DFT results

Compound, Space group, System, Method, Remark, Result
gas-phase reaction SbMe2(SH) → SbMe2 + SH, -, -, ωB97M-V//PBE0-D3(BJ), not checked against measurements, bond dissociation enthalpy at 298 K 269.1 kJ/mol; Gibbs energy of reaction at 298 K and 1 bar 226 kJ/mol; Gibbs energy of reaction at 500 K and 1 bar 196 kJ/mol; Gibbs energy of reaction at 700 K and 1 bar 167 kJ/mol
unsupported 5-cation-layer (111) slab cleaved from ferroelectric o-HfO2 (Pca21), -, "polar c axis, OH⁻ groups added to the positive face and H⁺ ions to the negative face, 2 of each per 45 Å² surface cell", PBEsol on r2SCAN+rVV10 geometries, not checked against measurements; includes the effect of the field from its faces' net charge, "excess energy per surface area (mean of both faces, relative to the crystal and free H2O at 0 K) 0.765 J/m²; energy relative to the bulk monoclinic (P21/c) phase and free H2O at 0 K 274.3 meV per cation; energy change from the bare film (per pair of charges put on the faces, taking up H2O, negative if favorable) -1.843 eV"
InSb, F-43m, "cleavage on the (110) plane, cut between atomic planes 2.32 Å apart, with In and Sb outermost on both sides", r2SCAN, -, traction (at a rigid opening of 1.05 Å) 8.54 GPa; traction (at a rigid opening of 1.4 Å) 6.43 GPa; traction (at a rigid opening of 1.9 Å) 3.58 GPa; traction (at a rigid opening of 2.6 Å) 1.13 GPa; traction (at a rigid opening of 3.6 Å) 0.24 GPa
amorphous indium gallium zinc oxide with an atomic ratio of In:Ga:Zn = 1:1:4, -, "Ga atom (bonded to 4 O; 2.74 Å from the defect) at an O vacancy holding one H (charge -1; as H on metal; the missing O was bonded to 1 Ga and 2 Zn; nearest metals Zn at 1.6 Å, Zn at 1.7 Å, Zn at 2.1 Å, Zn at 2.2 Å and Zn at 3.3 Å)", r2SCAN, "not checked against measurements; a learned potential made the glass; it may ionize in a larger cell; metals trap two of the electrons, and in HSE06 such forms are almost never as stable as charge +1; includes a lasting rearrangement of the glass; without the cell's charged background, about 0.2 eV higher per unit of positive charge; with the core hole its sign may differ", initial-state Ga 1s binding-energy shift (relative to its element's mean in the defect-free film) -0.07 eV; initial-state Ga 1s binding-energy shift (relative to the same atom without the defect) -0.14 eV
"aqueous cleavage of the Si-O bond of Si(OH)-O at a corner of the prism Si6O9, on the edge between its two triangles, whose other corners bear H (a cluster model of SiO2) by water (helped by H3PO4)", -, "extra explicit waters: 3, etchant: 1 M, mechanism: associative", PBE0-D3(BJ)/SMD//B3LYP-D4, this method missed its lab check, "Gibbs energy of the reactant complex relative to the separated reactants (25 °C) 15.4 kJ/mol; Gibbs energy of the first transition state relative to the separated reactants (Si-O forms, 25 °C) 61.0 kJ/mol; Gibbs energy of the first intermediate relative to the separated reactants (adduct, 25 °C) 48.0 kJ/mol; Gibbs energy of the second transition state relative to the separated reactants (2 H transfers, 25 °C) 63.2 kJ/mol; Gibbs energy of the second intermediate relative to the separated reactants (adduct, 25 °C) 64.9 kJ/mol; Gibbs energy of the third transition state relative to the separated reactants (Si-O breaks and 3 H transfers, 25 °C) 95.2 kJ/mol"
F in place of one Ti atom 4.0 Å below the Al-terminated Al3Ti(110) surface, -, F relaxes off the site, RPBE on rescaled rev-vdW-DF2 geometries, the same calculation in rev-vdW-DF2 missed its lab check on pure metals, "substitution energy (F taken from gaseous HF minus ½ H2, Ti returned to solid Ti) 1.95 eV"
"Si0.5Ge0.5(100)-(2×1) precovered with 1 ML H (one per dimer atom), after adsorptive uptake of 19.6 O/nm²", -, "reaction H2O(g) → O(surface) + H2(g), 1.23 nm² surface cell", r2SCAN+rVV10, "this method missed its lab check on metals; a rebuilt layer, which a real surface needn't reach; one random arrangement of the alloy", mean reaction energy (from zero up to this coverage) -1.30 eV
gas-phase reaction AsCl2(NEt2) → AsCl2 + NEt2, -, -, a collision-limit estimate on PBE0-D3(BJ), not checked against measurements, log10 of an upper bound on the high-pressure rate constant in s⁻¹ (200 °C) -6.4; log10 of an upper bound on the high-pressure rate constant in s⁻¹ (300 °C) -1.8; log10 of an upper bound on the high-pressure rate constant in s⁻¹ (400 °C) 1.4
bare Re(0001), -, "etch step CCl4(g) → CCl3 (on 2 Re) + Cl (on 3 Re), where the CCl3 is held only through its Cl, with no bond from its C to the surface (CCl4 breaking its C-Cl bond), 1.05 nm² cell", r2SCAN+rVV10, -, Bader charge of the reacting Re atom at the transition state 0.13 e; Bader charge of the reacting C atom at the transition state 0.35 e; Bader charge of the reacting Cl atom at the transition state -0.36 e
bare Ru(0001) slab, -, "tetrakis(dimethylamido)hafnium adsorbed on a full inhibitor layer of hexamethyldisilazane (bound by SiMe3(NHSiMe3) → Si2C6H18N* + ½ H2; 1.9 per nm²), 1.57 nm² supercell", r2SCAN+rVV10, -, shortest distance from the molecule's N to an inhibitor's H 2.67 Å; height of the precursor's Hf above the undisturbed layer's top heavy atom 1.9 Å; net Bader charge of the adsorbed molecule 0.01 e
bare Mo(110), -, "C atom (bonded to 3 H and C) of intact adsorbed butanal, coverage 0.89 per nm²", r2SCAN ΔSCF on r2SCAN+rVV10 geometries, "its lab check passed, but had no case like this; the hole is probably overscreened in this small cell", "core-level C 1s binding energy (from the Fermi level, calibrated to one measured line) 285.10 eV"
interstitial H at the coincidence interface of Pnma NiSi(010) with two sheets of graphene, -, "one solute atom per 1.13 nm², matched at 4:21 surface cells, rotated by 12.6°, graphene strained by 2.4% and 1%", r2SCAN+rVV10, "the same calculation in r2SCAN missed its lab check; an idealized interface, with no sites tried inside the graphene", Rice-Wang change in the work of separation per solute atom (negative if embrittling) (solute on the NiSi fracture surface) -0.06 eV; change in the work of separation per area (solute on the NiSi fracture surface) -0.01 J/m²
gas-phase dissociative ionization e⁻ + GaMe2(OMe) → GaMe(OMe) + CH3⁺ + 2 e⁻, -, -, ωB97M-V//ωB97X-D3(BJ), not checked against measurements, thermochemical threshold energy at 0 K 12.93 eV
dissociation step *COOH → *CO + *OH on the (111) facet of Pt, -, -, RPBE//rev-vdW-DF2, -, activation barrier from the adsorbed reactant 0.57 eV
aqueous-phase scission of the silicon–oxygen bond in Si(OSiH3)(OH)2-OH (a molecular model for SiO2) by HF, -, "extra explicit waters: 3, etchant: 1 M, mechanism: associative", LC-ωPBE-D3(BJ)/SMD//B3LYP-D4, this method missed its lab check, "Gibbs energy barrier at 25 °C (largest rise from the reactants or any minimum reached first) 56.9 kJ/mol; log10 of the Eyring rate per bond in s⁻¹ (25 °C, 1 mol/L of etchant) 2.8"
an O vacancy near the interface of amorphous La2O3 on amorphous SiO2, -, "1.8 Å into the amorphous La2O3 from interface 1, total charge +2, reaction: H in the O vacancy + H on a nearby anion → the vacancy + H2", HISS + transition-state theory with a kT/h prefactor, one path at one site in one model; an end point may not be fully relaxed; may include a change elsewhere in the stack; not checked against measurements, log10 of the zero-point-corrected forward rate per second (at 125 °C) 4.4; log10 of the zero-point-corrected forward rate per second (at 400 °C) 8.1
clean 2×1-reconstructed Si(001) surface with one Sn atom at the nearest like surface site to which the reaction site is not bonded, -, "reaction Si2H6(g) → Si2H5* + H* (dissociative adsorption) at the two atoms of one dimer (bare Si and bare Si), 2.36 nm² surface cell", r2SCAN+rVV10, -, Si-Si distance at the transition state (a bond that the reaction forms) 2.90 Å; H-Si distance at the transition state (a bond that the reaction forms) 1.62 Å; Si-H distance at the transition state (a bond that the reaction breaks) 1.69 Å; lower bound on the transition state's imaginary frequency 147 cm-1
non-crystalline Al3O3N, -, "reaction Al-O + H2O → Al-OH + H-O of one molecule with one Al-O bond, a single 1.72 Å bond taken as typical, Al under attack has 3 Al–O and 1 Al–N bonds, leaving O bridges 3 Al with angles of 109° and 144° to the attacked bond", r2SCAN+rVV10, not checked against measurements; a learned potential made the glass; other bonds change too; the search is unsure in glasses with a metal; includes a lasting rearrangement of the glass, energy of the molecule beside the bond before it reacts (relative to the free gas and the empty glass) 1.14 eV
L12 NbRh3, -, "(111) single crystal, transport along [10-1], fully diffuse surface scattering (p = 0)", r2SCAN + a Boltzmann size-effect model, not checked against measurements; its bulk resistivity comes from a calculation that missed its lab check, square-wire resistivity at 295 K (5 nm wide) 27.9 μΩ cm; square-wire resistivity at 295 K (10 nm wide) 18.3 μΩ cm; square-wire resistivity at 295 K (20 nm wide) 13.4 μΩ cm
amorphous InGaZnO4 (a-InGaZnO4), -, "O atom (bonded to 2 In, 1 Ga and 1 Zn; 3.40 Å from the defect) at an O vacancy holding one H (charge -1; as H on metal; the missing O was bonded to 2 Ga and 1 Zn; nearest metals Ga at 1.9 Å, Zn at 2.5 Å, Ga at 2.9 Å, Ga at 3.1 Å and In at 3.6 Å)", r2SCAN, "not checked against measurements; a learned potential made the glass; metals trap two of the electrons, and in HSE06 such forms are almost never as stable as charge +1; includes a lasting rearrangement of the glass; without the cell's charged background, about 0.2 eV higher per unit of positive charge; with the core hole its sign may differ", initial-state O 1s binding-energy shift (relative to its element's mean in the defect-free film) -0.02 eV; initial-state O 1s binding-energy shift (relative to the same atom without the defect) -0.25 eV
Al(Me-amd)I2 adsorbed on Al-terminated θ-CuAl2(001), -, "Me-amd: N,N'-dimethylacetamidinate", detailed balance with unit sticking on r2SCAN+rVV10//rev-vdW-DF2, the same calculation in rev-vdW-DF2 missed its lab check on binding energies, log10 of the desorption rate constant in s⁻¹ (200 °C) -2.3; log10 of the desorption rate constant in s⁻¹ (300 °C) 1.9; log10 of the desorption rate constant in s⁻¹ (400 °C) 4.8
gas-phase dissociative electron attachment e⁻ + PH2(iPr) → PH2⁻ + iPr, -, -, r2SCAN-D4//ωB97X-D3(BJ), not checked against measurements, thermochemical threshold energy at 0 K 1.38 eV
beta-Si3N4, -, "In_Si, direction-averaged, defect charge -1, carrier-phonon scattering not included", PBEsol (partly with r2SCAN force constants) + T-matrix and Boltzmann transport, the same calculation in r2SCAN missed its lab check on dopants that give free carriers; the defect's scattering is probably a little low; may not be converged in the phonon mesh; this method makes the pure crystal's conductivity far too high; a defect's relative effect may be much too large, threshold defect concentration (lowering the lattice thermal conductivity at 300 K by 10%) 2.2e+18 cm⁻³; threshold defect concentration (lowering the lattice thermal conductivity at 300 K by 50%) 3.6e+19 cm⁻³
wurtzite ZnO(0001) with a bridging hydroxyl coverage of 5.6 OH/nm², -, "reaction O-H* + MoO2Cl2 → O-MoO2Cl* + HCl (first ligand exchange), 1.08 nm² surface cell", HSE06-D3(BJ)//r2SCAN+rVV10, r2SCAN+rVV10 missed its lab check on barriers; a higher saddle may lie on the way; the polar slab has an unscreened field, transition-state energy (relative to the separated reactants) -1.82 eV; reverse barrier (from the adsorbed products) 0.30 eV